tetragonal lanthanum nickel oxide (LaNiO2) (P4/mmm), -3% (100) biaxial strain, out-of-plane dimension fixed; DFT-PBEsol; mean nearest-neighbour distance: 2.049 Å; shortest O nearest-neighbour distance: 1.883 Å; distance from oxygen to the furthest atom in its first coordination sphere: 1.941 Å